When t-HfO$_{2}$:Ho (P42/nmc) with 18.8% Ho on the cation sublattice and 4.69% charge-compensating V_O on the O sublattice (no applied stress, one SQS realization with cell contents Hf$_{26}$Ho$_{6}$O$_{61}$) is calculated with DFT-LDA (remark: not checked against measurements; the tetragonal cell is distorted, and is tetragonal only on average; nearer to cubic than to tetragonal), the average ion-clamped dielectric constant ε$_{∞}$ is 5.02.